At the ωB97X-D3(BJ) level, gaseous Rh(SiH3)(CO)3⁻ (doublet, anion of: tricarbonyl(silyl)rhodium) shows a R_Rh–Si of 2.323 Å, a centre-to-ligand Rh–C distance of 1.911 Å, a θ(C–Rh–C) of 120 ° and an angle C-Rh-Si of 91 °. At the ωB97X-D3(BJ) level, the reactant complex of the gas-phase abstraction RhCl3 + SiH3 → RhCl2 + SiH3Cl (doublet) shows a length of the extra rhodium-silicon bond connecting the two reaction partners of 2.31 Å, a Mayer bond order of the extra rhodium–silicon bond connecting the two reactant fragments of 0.87, a sum of Hirshfeld charges on the atoms of the first reactant of -0.07 e and a net unpaired spin population on the atoms from the first reactant of 1.03. According to ωB97X-D3(BJ), gaseous Rh(SiH3)(CO)4⁺ (doublet, cation of: tetracarbonyl(silyl)rhodium) has a R_Rh–Si of 2.428 Å, a shortest Rh–C bond length (central atom to ligand) of 1.990 Å, a maximum centre-to-ligand Rh–C distance of 2.109 Å, a smallest ∠(C–Rh–C) of 96 °, a maximum bond angle θ(C-Rh-C) of 160 ° and a smallest angle subtended at rhodium by its carbon and silicon neighbours of 82 °. According to ωB97X-D3(BJ), gaseous Rh(SiH3)(CO)⁺ (doublet, cation of: carbonyl(silyl)rhodium) has a R_Rh–Si of 2.209 Å, a R_Rh–C of 1.919 Å and an angle C-Rh-Si of 107 °.